Simulation summary

* trigonal PbCu2SiSe4 [P3121, No. 152]: r2SCANh mean atomic volume 23 A^3/atom
* hexagonal lithium tungsten nitride LiWN2 [P63/mmc, No. 194]: rev-vdW-DF2 enthalpy of formation -0.7 eV/atom
* Ca2Bi2TeI2 [R-3m]: HSE06+D3 magnetic moment per atom 0.0 μ_B/atom
* tetragonal BaSrHgSn intermetallic [P4/nmm, No. 129]: r2SCANh calculated energy band gap 0.5 eV